Ba2AgTaO6 (space group Fm-3m); DFT (r2SCAN); number of electrons in occupied 4d states per Ag atom: 9.1; centre of gravity of the occupied Ag 4d states with respect to the top of the valence band: -4.05 eV; number of electrons in occupied 5p states per Ba atom: 5.9; centre of gravity of the occupied Ba 5p states with respect to the top of the valence band: -10.80 eV; number of electrons in occupied 5d states per Ta atom: 2.5; centre of gravity of the occupied Ta 5d states with respect to the top of the valence band: -3.73 eV
Sr6Cu2N (space group P2_1/c); DFT (r2SCAN); number of electrons in occupied 3d states per Cu atom: 9.9; occupied Cu 3d band center relative to the Fermi level: -2.75 eV; number of electrons in occupied 2p states per N atom: 4.9; occupied N 2p band center relative to the Fermi level: -2.19 eV
NiGa2TeO6 (space group C2/c); r2SCAN+U; number of electrons in occupied 3d states per Ni atom: 8.2; centre of gravity of the occupied Ni 3d states with respect to the top of the valence band: -3.15 eV; number of electrons in occupied 4s states per Ga atom: 0.5; centre of gravity of the occupied Ga 4s states with respect to the top of the valence band: -6.31 eV; number of electrons in occupied 4p states per Ga atom: 0.8; centre of gravity of the occupied Ga 4p states with respect to the top of the valence band: -4.21 eV
LaPd3Zn2 (space group P6/mmm); DFT (r2SCAN); number of electrons in occupied 3d states per Zn atom: 10; occupied Zn 3d band center relative to the Fermi level: -7.47 eV
LuP5O14 (space group C2/c); DFT (r2SCAN); number of electrons in occupied 2p states per O atom: 4.9; centre of gravity of the occupied O 2p states with respect to the top of the valence band: -3.10 eV
Mg2Ni3Zn (space group P6_3/mmc); DFT (r2SCAN); number of electrons in occupied 3d states per Ni atom: 9.0; occupied Ni 3d band center relative to the Fermi level: -1.65 eV; number of electrons in occupied 3d states per Zn atom: 10; occupied Zn 3d band center relative to the Fermi level: -7.37 eV
Sr6AsP2I3 (space group C2/m); r2SCAN+rVV10; number of electrons in occupied 5p states per I atom: 5.7; centre of gravity of the occupied I 5p states with respect to the top of the valence band: -3.65 eV
Rb2LiGa3F12 (space group R-3m); DFT (r2SCAN); number of electrons in occupied 4p states per Rb atom: 6.0; centre of gravity of the occupied Rb 4p states with respect to the top of the valence band: -7.12 eV; number of electrons in occupied 4s states per Ga atom: 0.4; centre of gravity of the occupied Ga 4s states with respect to the top of the valence band: -5.20 eV; number of electrons in occupied 4p states per Ga atom: 0.6; centre of gravity of the occupied Ga 4p states with respect to the top of the valence band: -3.19 eV
Ba2In2Ga (space group C2/m); DFT (r2SCAN); number of electrons in occupied 4s states per Ga atom: 1.2; occupied Ga 4s band center relative to the Fermi level: -6.09 eV; number of electrons in occupied 4p states per Ga atom: 2.6; occupied Ga 4p band center relative to the Fermi level: -1.84 eV
CePr3Pm2N6 (space group C2/m); DFT (r2SCAN); number of electrons in occupied 5d states per Ce atom: 1.7; occupied Ce 5d band center relative to the Fermi level: -2.88 eV; number of electrons in occupied 4f states per Ce atom: 0.9; occupied Ce 4f band center relative to the Fermi level: -1.77 eV; number of electrons in occupied 5d states per Pr atom: 1.5; occupied Pr 5d band center relative to the Fermi level: -2.66 eV
FrMnF4·2H2O (space group C2/c); r2SCAN+U; number of electrons in occupied 2p states per F atom: 5.7; centre of gravity of the occupied F 2p states with respect to the top of the valence band: -3.38 eV
AgPbMgCl5 (space group C2/c); r2SCAN+rVV10; number of electrons in occupied 4d states per Ag atom: 9.9; centre of gravity of the occupied Ag 4d states with respect to the top of the valence band: -1.84 eV; number of electrons in occupied 6s states per Pb atom: 2.0; centre of gravity of the occupied Pb 6s states with respect to the top of the valence band: -6.99 eV; number of electrons in occupied 6p states per Pb atom: 1.2; number of electrons in occupied 3p states per Cl atom: 5.6
C10H16MgO14 (space group P2/m); r2SCAN+rVV10; number of electrons in occupied 1s states per H atom: 0.4; centre of gravity of the occupied H 1s states with respect to the top of the valence band: -6.52 eV; number of electrons in occupied 2p states per C atom: 2.4; centre of gravity of the occupied C 2p states with respect to the top of the valence band: -4.95 eV; number of electrons in occupied 2p states per O atom: 4.9; centre of gravity of the occupied O 2p states with respect to the top of the valence band: -3.26 eV
LaFeIn2 (space group Cmcm); DFT (r2SCAN); number of electrons in occupied 5d states per La atom: 2.2; occupied La 5d band center relative to the Fermi level: -1.94 eV; number of electrons in occupied 4f states per La atom: 0.1; occupied La 4f band center relative to the Fermi level: -1.31 eV; number of electrons in occupied 3d states per Fe atom: 6.6; occupied Fe 3d band center relative to the Fermi level: -2.64 eV
Ti6SnBi2 (space group P-62m); DFT (r2SCAN); number of electrons in occupied 3d states per Ti atom: 3.0; occupied Ti 3d band center relative to the Fermi level: -1.53 eV; number of electrons in occupied 5s states per Sn atom: 1.3; occupied Sn 5s band center relative to the Fermi level: -8.64 eV; number of electrons in occupied 5p states per Sn atom: 3.2; occupied Sn 5p band center relative to the Fermi level: -3.21 eV
MgIrPdIn (space group F-43m); DFT (r2SCAN); number of electrons in occupied 5p states per In atom: 2.4; occupied In 5p band center relative to the Fermi level: -3.86 eV
KHgI3 (space group Pna2_1); r2SCAN+rVV10; number of electrons in occupied 3p states per K atom: 6.0; centre of gravity of the occupied K 3p states with respect to the top of the valence band: -12.89 eV; number of electrons in occupied 5d states per Hg atom: 10; centre of gravity of the occupied Hg 5d states with respect to the top of the valence band: -6.10 eV; number of electrons in occupied 5p states per I atom: 5.5; centre of gravity of the occupied I 5p states with respect to the top of the valence band: -1.25 eV
AcSbO2Se (space group Cmcm); DFT (r2SCAN); number of electrons in occupied 6d states per Ac atom: 1.4; centre of gravity of the occupied Ac 6d states with respect to the top of the valence band: -3.13 eV; number of electrons in occupied 5f states per Ac atom: 0.5; centre of gravity of the occupied Ac 5f states with respect to the top of the valence band: -2.72 eV; number of electrons in occupied 5s states per Sb atom: 1.5; centre of gravity of the occupied Sb 5s states with respect to the top of the valence band: -6.89 eV
Y4Si3S12 (space group R3c); DFT (r2SCAN); number of electrons in occupied 4d states per Y atom: 1.7; number of electrons in occupied 3p states per Si atom: 2.2; number of electrons in occupied 3p states per S atom: 4.7; centre of gravity of the occupied S 3p states with respect to the top of the valence band: -2.41 eV
Zr3TiMn8 (space group P3m1); DFT (r2SCAN); number of electrons in occupied 4d states per Zr atom: 3.3; occupied Zr 4d band center relative to the Fermi level: -1.71 eV; number of electrons in occupied 3d states per Ti atom: 2.9; occupied Ti 3d band center relative to the Fermi level: -1.22 eV; number of electrons in occupied 3d states per Mn atom: 5.6; occupied Mn 3d band center relative to the Fermi level: -2.80 eV
Ni3TiTe4 (space group P-43m); DFT (r2SCAN); number of electrons in occupied 3d states per Ni atom: 8.9; occupied Ni 3d band center relative to the Fermi level: -1.71 eV; number of electrons in occupied 3d states per Ti atom: 3.0; occupied Ti 3d band center relative to the Fermi level: -1.94 eV; number of electrons in occupied 5s states per Te atom: 1.8; occupied Te 5s band center relative to the Fermi level: -11.64 eV
AcOAt (space group P4/nmm); r2SCAN+rVV10; number of electrons in occupied 6d states per Ac atom: 1.2; centre of gravity of the occupied Ac 6d states with respect to the top of the valence band: -2.36 eV; number of electrons in occupied 5f states per Ac atom: 0.4; centre of gravity of the occupied Ac 5f states with respect to the top of the valence band: -1.76 eV; number of electrons in occupied 2p states per O atom: 4.6; centre of gravity of the occupied O 2p states with respect to the top of the valence band: -2.24 eV
C6H6BrNO2 (space group P2_1/c); r2SCAN+rVV10; number of electrons in occupied 2p states per N atom: 3.4; centre of gravity of the occupied N 2p states with respect to the top of the valence band: -6.90 eV; number of electrons in occupied 4p states per Br atom: 5.7; centre of gravity of the occupied Br 4p states with respect to the top of the valence band: -0.27 eV
Cs2AgTaSe4 (space group Fddd); r2SCAN+rVV10; number of electrons in occupied 5p states per Cs atom: 6.0; centre of gravity of the occupied Cs 5p states with respect to the top of the valence band: -7.96 eV; number of electrons in occupied 4d states per Ag atom: 9.8; centre of gravity of the occupied Ag 4d states with respect to the top of the valence band: -3.51 eV; number of electrons in occupied 5d states per Ta atom: 3.8; number of electrons in occupied 4p states per Se atom: 4.7
KU(PO4)2 (space group R-3); r2SCAN+U; number of electrons in occupied 3p states per P atom: 1.1; centre of gravity of the occupied P 3p states with respect to the top of the valence band: -4.92 eV; number of electrons in occupied 2p states per O atom: 4.8; centre of gravity of the occupied O 2p states with respect to the top of the valence band: -2.79 eV
NdNiGa4 (space group Cmcm); DFT (r2SCAN); number of electrons in occupied 5d states per Nd atom: 2.4; occupied Nd 5d band center relative to the Fermi level: -2.78 eV; number of electrons in occupied 3d states per Ni atom: 8.9; occupied Ni 3d band center relative to the Fermi level: -2.36 eV; number of electrons in occupied 4s states per Ga atom: 1.1; occupied Ga 4s band center relative to the Fermi level: -6.47 eV
C13H10O3S4 (space group P-1); r2SCAN+rVV10; number of electrons in occupied 3p states per S atom: 3.8; centre of gravity of the occupied S 3p states with respect to the top of the valence band: -5.05 eV
Y3PdPt2In3 (space group P-62m); DFT (r2SCAN); number of electrons in occupied 4d states per Y atom: 2.0; occupied Y 4d band center relative to the Fermi level: -2.51 eV; number of electrons in occupied 4d states per Pd atom: 9.3; occupied Pd 4d band center relative to the Fermi level: -3.34 eV; number of electrons in occupied 5d states per Pt atom: 9.0; occupied Pt 5d band center relative to the Fermi level: -3.34 eV
Nb14MoGa (space group P4/mmm); DFT (r2SCAN); number of electrons in occupied 4p states per Ga atom: 2.3; occupied Ga 4p band center relative to the Fermi level: -2.73 eV
BaAg2AlS4 (space group I222); DFT (r2SCAN); number of electrons in occupied 4d states per Ag atom: 9.7; occupied Ag 4d band center relative to the Fermi level: -3.71 eV; number of electrons in occupied 5p states per Ba atom: 6.0; occupied Ba 5p band center relative to the Fermi level: -12.09 eV; number of electrons in occupied 3p states per Al atom: 1.7; number of electrons in occupied 3p states per S atom: 5.0
LaPd2Sn3 (space group Pbcm); DFT (r2SCAN); number of electrons in occupied 5d states per La atom: 2.1; occupied La 5d band center relative to the Fermi level: -2.33 eV; number of electrons in occupied 4f states per La atom: 0.2; occupied La 4f band center relative to the Fermi level: -1.69 eV; number of electrons in occupied 4d states per Pd atom: 9.3; occupied Pd 4d band center relative to the Fermi level: -3.53 eV
HfRhSn (space group P-62c); DFT (r2SCAN); number of electrons in occupied 5d states per Hf atom: 2.9; occupied Hf 5d band center relative to the Fermi level: -2.70 eV; number of electrons in occupied 4d states per Rh atom: 8.4; occupied Rh 4d band center relative to the Fermi level: -3.03 eV; number of electrons in occupied 5s states per Sn atom: 1.3; occupied Sn 5s band center relative to the Fermi level: -8.50 eV